DFT results

Calculations on SrInClBr2 in P21/m with PET-OMAD-S (machine-learned potential) yield a lowest optical phonon at the zone centre (negative if imaginary) of 27.53 cm⁻¹. With BLYP, we obtain for P1 V3 in Pm-3n (remark: doubtful: the average over energy may be far from the value at the Fermi level itself, and can even change the other way) a density of states within about 0.4 eV of the Fermi level of 0.849 states/eV per atom. With PBEsol, we obtain for a neutral Sb-on-Ga antisite (next to 4 Sb) in In2Ga2AsSb3 in Pm (32-atom cell, from the pure elements) a formation energy of 1.60 eV. With PBEsol, we obtain for C4 Hf2 Nb1 V1 in C2/m a formation energy of -0.74 eV/atom. With PBEsol, we obtain for O1 Pb2 Ti6 (10-10) in P-3m1 (10.3 Å thin film) a density of states within about 0.2 eV of the Fermi level of 1.140 states/eV per atom. Calculations on the point defect C_B (site 3 of 4) in B4 Co2 Fe1 Ni1 in Pm (substituted fraction x = 1/16) with r²SCAN yield a substitution energy of 2.21 eV. With r2SCAN+D3(BJ), we obtain for a sheet of HgB2C8N8 in P-3m1 (1 layer) an electron affinity of 4.68 eV. With HSE06, we obtain for Ag1 Al1 La1 Y1 (110) in F-43m (5.2 Å thin film) a work function of 2.93 eV.